Calculated properties

According to DFT-HSE06, the (110) surface of KAuS5 (Ibam) (ending in 2 S over half a plane of K and S, from the bulk band edges) has an ionization potential of 5.52 eV. According to r2SCAN+U, the tetragonal VWO4(100) surface (I41md) (top layer O, then VWO2, from the bulk band edges) has an ionization potential of 5.25 eV.